Simulation summary

rutile GeO<sub>2</sub> (P42/mnm) with Ti/(Ti+Ge) = 4.17% (1.5×10²¹ cm⁻³), periodic array of neutral dopants, at the undoped r2SCAN lattice, no spin-orbit coupling / HSE06 on r2SCAN geometries (remark: not checked against measurements) / mean energy of the second-lowest Ti d level in the conduction band (above the valence band edge): 4.70 eV / bottom of the second-lowest Ti d level in the conduction band (above the valence band edge): 4.59 eV / top of the second-lowest Ti d level in the conduction band (above the valence band edge): 4.82 eV / filling of the second-lowest Ti d level in the conduction band: 0.0 % / share on Ti of the second-lowest Ti d level in the conduction band: 84 %